## C₈H₁₀MnN₄O₆ (space group P2₁/c, monoclinic)
r2SCAN+rVV10 shifted to the HSE06 gap results
refractive index (589 nm, 48° from c): 1.49
refractive index along the b axis at 589 nm: 1.80
refractive index n at 40° from [100] (λ = 589 nm): 1.82

## Cs2Ce2ZrSe6 (space group C2/m)
r2SCAN+rVV10 shifted to the HSE06 gap results
RI (λ = 589 nm, ⊥ ab plane): 2.10
RI at 589 nm (along a): 2.26
refractive index along the b axis at 589 nm: 2.27

## Na₃Tl₂I₅ (space group R3̄m, rhombohedral)
r2SCAN shifted to the HSE06 gap with spin–orbit coupling results
refractive index at 589 nm (E ⊥ c): 2.20
refractive index nc at 589 nm: 2.29

## LaAg3F6 (space group P21/c)
r2SCAN shifted to the HSE06 gap results
refractive index n at 33° from [100] (λ = 589 nm): 1.77
refractive index along the b axis at 589 nm: 1.78
refractive index (589 nm, 11° from c): 1.80

## Sr₂LaCu₂GaO₇ (space group Ima2, orthorhombic)
r2SCAN shifted to the HSE06 gap results
RI at 589 nm (along a): 1.98
refractive index along the b axis at 589 nm: 2.43
refractive index nc at 589 nm: 2.40

## MnGa₂Cl₈ (space group Pc, monoclinic)
r2SCAN+U+rVV10 shifted to the HSE06 gap results
refractive index along the b axis at 589 nm: 1.76
refractive index (589 nm, 38° from c): 1.78
refractive index n at 41° from [100] (λ = 589 nm): 1.80

## Rb₂NaHoCl₆ (space group I4/m, tetragonal)
r2SCAN+rVV10 shifted to the HSE06 gap results
refractive index at 589 nm (E ⊥ c): 1.67
refractive index nc at 589 nm: 1.68

## BaCuAsS3 (space group Pbam)
r2SCAN shifted to the HSE06 gap results
RI at 589 nm (along a): 2.57
refractive index along the b axis at 589 nm: 2.63
refractive index nc at 589 nm: 2.64

## VCl₂F₂ (space group P2/c, monoclinic)
r2SCAN+U+rVV10 shifted to the HSE06 gap results
refractive index (589 nm, 40° from c): 1.90
refractive index along the b axis at 589 nm: 2.20
refractive index n at 49° from [100] (λ = 589 nm): 2.67

## PbInGaF₆ (space group P312, trigonal)
r2SCAN shifted to the HSE06 gap with spin–orbit coupling results
refractive index at 589 nm (E ⊥ c): 1.77
refractive index nc at 589 nm: 1.74

## LaPmBr₅ (space group P2₁/m, monoclinic)
r2SCAN+rVV10 shifted to the HSE06 gap results
refractive index n at 33° from [100] (λ = 589 nm): 2.05
refractive index (589 nm, 31° from c): 2.32
refractive index along the b axis at 589 nm: 2.33

## CsDyZnTe₃ (space group Cmcm, orthorhombic)
r2SCAN+rVV10 shifted to the HSE06 gap results
RI at 589 nm (along a): 2.96
refractive index along the b axis at 589 nm: 2.62
refractive index nc at 589 nm: 2.87